[r2SCAN+U+rVV10] triclinic TlAg2MoCl8 (P-1, No. 2): m*_DOS,h = 8.9 mₑ, effective valence band density of states (300 K) = 6.7e+20 per cm³, energy separation to the next valence band of the same spin = 0.00 eV
[r2SCAN+rVV10] triclinic BaBi2F12 (P-1, No. 2): m*_DOS,h = 29 mₑ, effective valence band density of states (300 K) = 3.9e+21 per cm³, valence-band separation Ev1 − Ev2 = 0.00 eV
[r2SCAN+rVV10] monoclinic C2H12ClNNa2O8P2 (P21/m, No. 11): m*_DOS,h = 12 mₑ, effective valence band density of states (300 K) = 1e+21 per cm³, valence-band separation Ev1 − Ev2 = 0.00 eV
[r2SCAN+rVV10] monoclinic In2SnSe3 (P21/m, No. 11): m*_DOS,h = 1.3 mₑ, effective valence band density of states (300 K) = 3.5e+19 per cm³, valence-band separation Ev1 − Ev2 = 0.43 eV
[r2SCAN+rVV10] monoclinic AgSnCl6 (C2/m, No. 12): m*_DOS,h = 9.1 mₑ, effective valence band density of states (300 K) = 6.9e+20 per cm³, energy separation to the next valence band of the same spin = 0.10 eV
[r2SCAN+rVV10] triclinic Co(C4H6N8)(N3)2 (P-1, No. 2): m*_DOS,h = 8.4 mₑ, effective valence band density of states (300 K) = 6.1e+20 per cm³, energy separation to the next valence band of the same spin = 0.14 eV
[r2SCAN+rVV10] YBr4 (C2/m): m*_DOS,h = 13 mₑ, effective valence band density of states (300 K) = 1.1e+21 per cm³, valence-band separation Ev1 − Ev2 = 0.03 eV
[r2SCAN+rVV10] monoclinic ZnSeO3·H2O (P21/c, No. 14): m*_DOS,h = 6.2 mₑ, effective valence band density of states (300 K) = 3.9e+20 per cm³, valence-band separation Ev1 − Ev2 = 0.00 eV
[r2SCAN+rVV10] monoclinic Mg(HSO4)2·H2O (P21/c, No. 14): m*_DOS,h = 23 mₑ, effective valence band density of states (300 K) = 2.7e+21 per cm³, valence-band separation Ev1 − Ev2 = 0.00 eV
[r2SCAN+rVV10] VSe2Br2 (P-1): m*_DOS,h = 1.8 mₑ, effective valence band density of states (300 K) = 6.1e+19 per cm³, energy separation to the next valence band of the same spin = 0.22 eV
[r2SCAN+rVV10] NaCl·2H2O (P21/c): m*_DOS,h = 17 mₑ, effective valence band density of states (300 K) = 1.8e+21 per cm³, valence-band separation Ev1 − Ev2 = 0.00 eV
[r2SCAN+rVV10] monoclinic Bi2MoO4(TeO3)2 (C2/c, No. 15): m*_DOS,h = 2.2 mₑ, effective valence band density of states (300 K) = 7.9e+19 per cm³, valence-band separation Ev1 − Ev2 = 0.10 eV
[r²SCAN] monoclinic Ca2(OH)2IBr (Cm, No. 8): m*_DOS,h = 5.3 mₑ, effective valence band density of states (300 K) = 3e+20 per cm³, valence-band separation Ev1 − Ev2 = 0.65 eV
[r2SCAN+rVV10] monoclinic AsSe2 (C2/m, No. 12): m*_DOS,h = 1.9 mₑ, effective valence band density of states (300 K) = 6.7e+19 per cm³, valence-band separation Ev1 − Ev2 = 0.30 eV
[r2SCAN+rVV10] monoclinic InSb2S4I (C2/m, No. 12): m*_DOS,h = 2.2 mₑ, effective valence band density of states (300 K) = 8.3e+19 per cm³, valence-band separation Ev1 − Ev2 = 0.14 eV
[r2SCAN+rVV10] NaInGeS3 (P21/m): m*_DOS,h = 3.4 mₑ, effective valence band density of states (300 K) = 1.5e+20 per cm³, valence-band separation Ev1 − Ev2 = 0.79 eV
[r2SCAN+rVV10] monoclinic SnTeS4 (P2/m, No. 10): m*_DOS,h = 3.6 mₑ, effective valence band density of states (300 K) = 1.7e+20 per cm³, valence-band separation Ev1 − Ev2 = 0.89 eV
[r2SCAN+U+rVV10] MgMnBr4 (P2/m): m*_DOS,h = 4.4 mₑ, effective valence band density of states (300 K) = 2.3e+20 per cm³, energy separation to the next valence band of the same spin = 0.02 eV
[r2SCAN+rVV10] monoclinic C8H4MnO4 (P2/c, No. 13): m*_DOS,h = 11 mₑ, effective valence band density of states (300 K) = 8.8e+20 per cm³, energy separation to the next valence band of the same spin = 0.00 eV
[r2SCAN+rVV10] triclinic Cd2CP2O6Cl2·5H2O (P-1, No. 2): m*_DOS,h = 10 mₑ, effective valence band density of states (300 K) = 8.1e+20 per cm³, valence-band separation Ev1 − Ev2 = 0.00 eV
[r2SCAN+rVV10] monoclinic GaUBr6 (C2/m, No. 12): m*_DOS,h = 3.5 mₑ, effective valence band density of states (300 K) = 1.6e+20 per cm³, energy separation to the next valence band of the same spin = 0.26 eV
[r2SCAN+rVV10] monoclinic Ag2NpI8 (C2/m, No. 12): m*_DOS,h = 3.2 mₑ, effective valence band density of states (300 K) = 1.4e+20 per cm³, energy separation to the next valence band of the same spin = 0.00 eV
[r2SCAN+U+rVV10] NiMnCl4 (P2/m): m*_DOS,h = 4.8 mₑ, effective valence band density of states (300 K) = 2.6e+20 per cm³, energy separation to the next valence band of the same spin = 0.00 eV
[r2SCAN+rVV10] monoclinic CaPb2O2Br2 (C2/m, No. 12): m*_DOS,h = 4.0 mₑ, effective valence band density of states (300 K) = 2e+20 per cm³, valence-band separation Ev1 − Ev2 = 0.30 eV